Calculated properties

compound	symmetry	system	method	remark	result
ZrC	#225	Ti diffusing by the vacancy mechanism, substitutional on the Zr site, paired with a Zr vacancy, chemical potentials limited by the elemental phases or spontaneous vacancy formation, competing compounds neglected	optB86b-vdW on r2SCAN geometries	the same calculation in r2SCAN missed its lab check; a lower path may be missing; diffusion in real samples may be far faster	activation energy for diffusion including vacancy formation in the zirconium-rich limit 12.17 eV; activation energy for diffusion including vacancy formation in the carbon-rich limit 10.98 eV
Ni3Si	#221	Pt diffusing by the vacancy mechanism, substitutional on the Ni site, paired with a Ni vacancy, chemical potentials limited by the elemental phases or spontaneous vacancy formation, competing compounds neglected	RPBE on r2SCAN geometries	the same calculation in r2SCAN missed its lab check; an upper bound; diffusion in real samples may be far faster	activation energy for diffusion including vacancy formation in the nickel-rich limit 2.32 eV; activation energy for diffusion including vacancy formation in the silicon-rich limit 1.75 eV
ScAl	#221	Au diffusing by the vacancy mechanism, substitutional on the Sc site, paired with a Sc vacancy, chemical potentials limited by the elemental phases or spontaneous vacancy formation, competing compounds neglected	r2SCAN	this method missed its lab check; the whole cell distorts, so it may depend on the cell's size; an upper bound; diffusion in real samples may be far faster	activation energy for diffusion including vacancy formation in the scandium-rich limit 2.36 eV; activation energy for diffusion including vacancy formation in the aluminum-rich limit 1.38 eV
NbAl3	#139	Zn diffusing by the vacancy mechanism, substitutional on the Al site, paired with an Al vacancy, chemical potentials limited by the elemental phases or spontaneous vacancy formation, competing compounds neglected	optB86b-vdW on r2SCAN geometries	the same calculation in r2SCAN missed its lab check; diffusion in real samples may be far faster	activation energy for diffusion including vacancy formation in the niobium-rich limit 2.72 eV; activation energy for diffusion including vacancy formation in the aluminum-rich limit 3.28 eV
RuTi	#221	Rh diffusing by the vacancy mechanism, substitutional on the Ru site, paired with a Ru vacancy, chemical potentials limited by the elemental phases or spontaneous vacancy formation, competing compounds neglected	optB86b-vdW on r2SCAN geometries	the same calculation in r2SCAN missed its lab check; an upper bound; diffusion in real samples may be far faster	activation energy for diffusion including vacancy formation in the ruthenium-rich limit 6.65 eV; activation energy for diffusion including vacancy formation in the titanium-rich limit 5.12 eV
W	#223	La diffusing by the vacancy mechanism, on the W sublattice, in a pair with one W vacancy	PBEsol on r2SCAN geometries	the same calculation in r2SCAN missed its lab check on differences between solutes	activation energy for diffusion including vacancy formation, thermal equilibrium vacancies 5.23 eV; Ea for diffusion at constant cv 1.48 eV